First-principles data

Calculations on a Zn atom (neighbours O at 1.91, 1.97 and 2.03 Å; H at 1.67 Å; nearest metal Ga at 3.08 Å; 1.58 Å from the defect) at an O vacancy holding one H (charge -1; as H on metal; the missing O was bonded to 2 In, 1 Ga and 1 Zn; nearest metals Zn at 1.6 Å, Ga at 2.2 Å, In at 2.4 Å, Ga at 3.1 Å and In at 3.3 Å) in amorphous form of InGaZnO4 with LAK ΔSCF on r²SCAN geometries (remark: not checked against measurements; a learned potential made the glass; metals trap two of the electrons, and in HSE06 such forms are almost never as stable as charge +1; without the cell's charged background, about 0.2 eV higher per unit of positive charge) yield a Zn 2p core-level shift (CLS) from the mean Zn binding energy in the pristine film of -0.16 eV.
Calculations on substitutional As on the O site in wurtzite OZn (space group P6_3mc) (charge -1, atom: Zn with 3 O at 1.99 Å and 1 As at 2.28 Å, 2.3 Å from the defect) with PBEsol ΔSCF on r²SCAN geometries (remark: such values missed their lab check, which had only other elements) yield a Zn 2p core-level binding energy shift from the defect-free crystal of -0.53 eV.
With HSE06 ΔSCF on r²SCAN geometries, we obtain for a Zn atom (neighbours O at 1.93, 1.95 and 1.95 Å; H at 1.71 Å; nearest metal In at 2.92 Å; 1.71 Å from the defect) at an O vacancy holding one H (charge +1; as H on metal; the missing O was bonded to 1 In and 2 Zn; nearest metals In at 1.8 Å, Zn at 2.1 Å, Zn at 2.7 Å, In at 3.6 Å and In at 3.6 Å) in amorphous In-Zn-O with In:Zn = 5:1 (remark: not checked against measurements; a learned potential made the glass; without the cell's charged background, about 0.2 eV higher per unit of positive charge) a Zn 2p core-level shift (CLS) from the mean Zn binding energy in the pristine film of 0.48 eV.
With r²SCAN ΔSCF, we obtain for a Zn atom (neighbours O at 1.88, 1.90 and 2.39 Å; H at 1.75 Å; nearest metal Zn at 2.70 Å; 1.75 Å from the defect) at an O vacancy holding one H (charge +1; as H on metal; the missing O was bonded to 2 In and 2 Zn; nearest metals In at 2.1 Å, Zn at 2.2 Å, In at 2.5 Å, Zn at 2.7 Å and Zn at 2.7 Å) in amorphous In-Zn oxide (In:Zn = 1:3) (remark: not checked against measurements; a learned potential made the glass; without the cell's charged background, about 0.2 eV higher per unit of positive charge) a Zn 2p core-level shift (CLS) from the mean Zn binding energy in the pristine film of 1.03 eV.
With LAK ΔSCF on r²SCAN geometries, we obtain for a Zn atom (with a share of the trapped electrons; neighbours O at 1.99, 1.99 and 2.01 Å; nearest metal Zn at 2.64 Å; 1.71 Å from the defect) at an O vacancy (charge 0; the missing O was bonded to 4 Zn; nearest metals Zn at 1.7 Å, Zn at 1.8 Å, Zn at 2.0 Å, Zn at 2.1 Å and Zn at 2.8 Å) in a-In–Ga–Zn–O with cation ratio In:Ga:Zn = 1:1:4 (remark: not checked against measurements; a learned potential made the glass) a Zn 2p core-level shift (CLS) from the mean Zn binding energy in the pristine film of -0.12 eV.
With HSE06 ΔSCF on r²SCAN geometries, we obtain for a random atom in amorphous Ga-Zn-O with Ga:Zn = 2:1 (defect-free) (remark: not checked against measurements; a learned potential made the glass) a Zn 2p core-level binding energy shift relative to the Zn average in the defect-free film (maximum over 4 sites) of 0.12 eV and a 1σ scatter in ΔE_B(Zn 2p) over 4 sites of 0.12 eV.
With r²SCAN ΔSCF on HSE06 geometries, we obtain for a Zn atom (bonded to 5 O at 1.96 to 2.27 Å; 2.7 Å from the defect's centre; 0.3 Å into the amorphous InGaZnO4 from the interface) at an O vacancy with added H (charge +3; 0.2 Å into the amorphous InGaZnO4 from the interface) in a stack of bilayer of a-HfO2 on top of a-InGaZnO4 (remark: atoms' shifts narrowly missed their lab check; one small model of the interface; includes a wider rearrangement of the stack; atoms move off their sites; the passivant doesn't stay bonded at the defect) a Zn 2p BE shift vs. the same atom without the defect of 0.18 eV.
Calculations on a Zn atom (neighbours O at 2.04, 2.04, 2.06, 2.25 and 2.30 Å; nearest metal In at 3.01 Å; 2.76 Å from the defect) at interstitial H (charge +1; as a hydroxyl; nearest metals Zn at 2.4 Å, In at 2.7 Å, In at 2.7 Å, Zn at 2.8 Å and In at 2.9 Å) in amorphous In-Zn-O with In:Zn = 2:1 with LAK ΔSCF on r²SCAN geometries (remark: not checked against measurements; a learned potential made the glass; includes a lasting rearrangement of the glass; without the cell's charged background, about 0.2 eV higher per unit of positive charge) yield a Zn 2p core-level shift (CLS) from the mean Zn binding energy in the pristine film of 0.40 eV.
Calculations on a random atom in amorphous In-Zn-O with In:Zn = 1:2 (defect-free) with HSE06 ΔSCF on r²SCAN geometries (remark: not checked against measurements; a learned potential made the glass) yield a Zn 2p chemical shift with respect to the average Zn 2p binding energy in the defect-free film, lowest of 4 sites of -0.15 eV, a Zn 2p core-level binding energy shift relative to the Zn average in the defect-free film (maximum over 4 sites) of 0.69 eV and a 1σ scatter in ΔE_B(Zn 2p) over 4 sites of 0.36 eV.
With HSE06 ΔSCF on r²SCAN geometries, we obtain for a Zn atom (with a share of the trapped electrons; neighbours O at 1.92 and 1.95 Å; nearest metal Ga at 2.45 Å; 1.55 Å from the defect) at an O vacancy (charge 0; the missing O was bonded to 1 In, 1 Ga and 1 Zn; nearest metals Zn at 1.5 Å, Ga at 1.7 Å, In at 2.1 Å, Ga at 2.9 Å and Zn at 3.5 Å) in a-In–Ga–Zn–O with cation ratio In:Ga:Zn = 2:1:1 (remark: not checked against measurements; a learned potential made the glass) a Zn 2p core-level shift (CLS) from the mean Zn binding energy in the pristine film of 0.48 eV.
Calculations on a Zn atom (bonded to 3 O at 1.87 to 2.06 Å and 1 N at 1.94 Å; bonded to the added N; 1.3 Å into the amorphous In3GaZn2O8 from the interface) at N on O's site with added H (charge +2; 1.6 Å into the amorphous In3GaZn2O8 from the interface) in a stack of bilayer of a-HfO2 on top of a-In3GaZn2O8 with r²SCAN ΔSCF on HSE06 geometries (remark: atoms' shifts narrowly missed their lab check; one small model of the interface; includes a wider rearrangement of the stack; a lower structure may be missing) yield a Zn 2p BE shift vs. the same atom without the defect of 0.08 eV.
Calculations on a Zn atom (with a share of the trapped electrons; neighbours O at 1.97, 1.98 and 2.12 Å; nearest metal Ga at 2.33 Å; 3.91 Å from the defect) at interstitial H (charge -1; as a hydroxyl; nearest metals In at 2.6 Å, In at 2.6 Å, In at 3.2 Å, Ga at 3.3 Å and Zn at 3.7 Å) in a-In–Ga–Zn–O with cation ratio In:Ga:Zn = 3:1:1 with HSE06 ΔSCF on r²SCAN geometries (remark: not checked against measurements; a learned potential made the glass; metals trap two of the electrons, and in HSE06 such forms are almost never as stable as charge +1; without the cell's charged background, about 0.2 eV higher per unit of positive charge) yield a Zn 2p core-level shift (CLS) from the mean Zn binding energy in the pristine film of -0.18 eV.
Calculations on the metal atom (of those within 4 Å) whose 1s level changes most at interstitial H (charge +1) in a-In–Ga–Zn–O with cation ratio In:Ga:Zn = 3:1:2 with HSE06 ΔSCF on r²SCAN geometries (remark: not checked against measurements; a learned potential made the glass; without the cell's charged background, about 0.2 eV higher per unit of positive charge; some sites include a lasting rearrangement of the glass) yield a ΔE_B(Zn 2p) relative to the Zn average in the defect-free film (mean of 6 sites where the atom is Zn) of 0.17 eV, a Zn 2p binding energy minus its mean value in the defect-free film (minimum over 6 Zn sites) of -0.52 eV and a Zn 2p core-level binding energy shift relative to the Zn average in the defect-free film (maximum over 6 sites where the atom is Zn) of 0.49 eV.
With HSE06 ΔSCF on r²SCAN geometries, we obtain for a Zn atom (neighbours O at 1.89, 1.91, 1.94 and 2.01 Å; nearest metal Ga at 2.86 Å; 3.48 Å from the defect) at an O vacancy (charge +2; the missing O was bonded to 1 In and 3 Zn; nearest metals Zn at 1.8 Å, Zn at 2.7 Å, In at 3.1 Å, Zn at 3.5 Å and Ga at 3.6 Å) in a-In–Ga–Zn–O with cation ratio In:Ga:Zn = 2:1:2 (remark: not checked against measurements; a learned potential made the glass; includes a lasting rearrangement of the glass; without the cell's charged background, about 0.2 eV higher per unit of positive charge) a Zn 2p core-level shift (CLS) from the mean Zn binding energy in the pristine film of -0.96 eV.
With r²SCAN ΔSCF, we obtain for the nearest metal to an H on metal at interstitial H (charge -1) in amorphous In-Zn-O with In:Zn = 1:1 (remark: not checked against measurements; a learned potential made the glass; without the cell's charged background, about 0.2 eV higher per unit of positive charge; some sites may ionize in a larger cell; some sites include a lasting rearrangement of the glass; most sites probably have a lower form) a ΔE_B(Zn 2p) relative to the Zn average in the defect-free film (mean of 10 sites where the atom is Zn) of 0.00 eV, a Zn 2p binding energy minus its mean value in the defect-free film (minimum over 10 Zn sites) of -0.42 eV, a Zn 2p core-level binding energy shift relative to the Zn average in the defect-free film (maximum over 10 sites where the atom is Zn) of 0.43 eV, a mean core-level binding-energy shift ΔE_B of Zn 2p (7 sites bonded to 3 O and 1 H, zero at the Zn average of the defect-free film) of 0.06 eV and a mean core-level binding-energy shift ΔE_B of Zn 2p (3 sites bonded to 4 O and 1 H, zero at the Zn average of the defect-free film) of -0.12 eV.
With LAK ΔSCF on r²SCAN geometries, we obtain for a Zn atom (neighbours O at 1.91, 1.94 and 2.03 Å; H at 1.64 Å; nearest metal Zn at 2.99 Å; 1.64 Å from the defect) at an O vacancy holding one H (charge -1; as H on metal; the missing O was bonded to 2 Ga and 2 Zn; nearest metals Ga at 1.3 Å, Zn at 1.8 Å, Zn at 2.1 Å, Zn at 3.2 Å and Zn at 3.4 Å) in amorphous Ga-Zn oxide (Ga:Zn = 1:1) (remark: not checked against measurements; a learned potential made the glass; metals trap two of the electrons, and in HSE06 such forms are almost never as stable as charge +1; without the cell's charged background, about 0.2 eV higher per unit of positive charge) a Zn 2p core-level shift (CLS) from the mean Zn binding energy in the pristine film of -0.55 eV.